[PET-OMAD-S (machine-learned potential)] Ca2AsCl [P3m1], S on the Cl site (S_Cl), site fraction 1/9: energy of substitution = 1.18 eV
[DFT (r2SCAN)] HgZnS2 [P3m1], Ga on the Zn site (Ga_Zn), site fraction 1/9: energy of substitution = 1.26 eV
[DFT (PBEsol)] Cu2CoSnS4 [I-42m], Fe substituting for Co, 1 in 4: energy of substitution = -0.12 eV
[DFT (PBE)] Pd2GeSi [Pmc21], Ni substituting for Si, 1 in 8 (remark: doubtful): energy of substitution = 0.85 eV
[DFT (PBEsol)] silicon (Si) [R-3m], Ga on a lattice site (Ga_Si), 1-in-32 doping, with -2.4% equibiaxial strain parallel to (111) (remark: doubtful): energy of substitution = 0.57 eV
[DFT (PBEsol)] CsCl-type ruthenium aluminide, vanadium on the Al site, site fraction 1/16: energy of substitution = -0.04 eV
[DFT (PBE)] AgBiS [Pnma], Se on the S site (Se_S), site fraction 1/8: energy of substitution = -0.08 eV
[PET-MAD-S 1.6 (machine-learned potential)] HfTi2TaSi8 [Pm], vanadium on the Ti site (site 2 of 2), site fraction 1/4: energy of substitution = 0.91 eV
[PBE+D3(BJ)] In2Ga2S3Se [P3m1], Br on the S site (Br_S) (site 3 of 3), site fraction 1/12: energy of substitution = 0.80 eV
[DFT (LDA)] In2Te3 [R-3m], As substituting for Te (6-fold site), 1 in 21 (remark: doubtful: it includes the strain energy of another functional's geometry): energy of substitution = 0.80 eV
[DFT (LDA)] In4P3As [P1], Cd substituting for In (site 1 of 4), 1 in 16 (remark: doubtful: it includes the strain energy of another functional's geometry): energy of substitution = 0.89 eV
[DFT (PBE)] 2H-molybdenum diselenide [P6_3/mmc], Sb on the Mo site (Sb_Mo), site fraction 1/8 (remark: doubtful: it includes the strain energy of another functional's geometry): energy of substitution = 4.55 eV